First-principles data

Q: What does ωB97X-D3(BJ) give for gaseous BH2(NCO)⁻ (doublet, anion of: (isocyanato)borane)?
A: The Hirshfeld charge on B is -0.23 e, the Hirshfeld charge q(H) per atom is -0.14 e, the Hirshfeld charge on the isocyanato ligand is -0.49 e, the Hirshfeld N_α − N_β for the B atom is 0.66, the Hirshfeld spin density on each hydrogen atom is 0.06 and the Hirshfeld spin population on the isocyanato ligand is 0.23.